Computed values

Q: What does PBEsol on HSE06 geometries give for Cl on C's site next to Ti on Si's site in 4H-SiC (space group P63mc) (4H polytype, charge +2, spin 1/2, on the quasi-cubic site of C and the quasi-cubic site of Si, about Cs symmetry, nucleus: Ti with 4 C at 1.96 to 2.34 Å, 1 Cl at 2.42 Å and 1 Si at 2.62 Å, part of the defect and with the most spin)?
A: The net spin within the atom's Voronoi cell is 0.550 electrons.

Task: estimate the r2SCAN on HSE06 geometries result for the (Sc_Hf + Ta_Hf) complex in monoclinic HfO2 (charge -1, spin 1/2, about C1 symmetry, nucleus: Hf with 7 O at 2.01 to 2.27 Å, 4.01 Å from the atom with the most spin).
Answer: net spin within the atom's Voronoi cell 0.004 electrons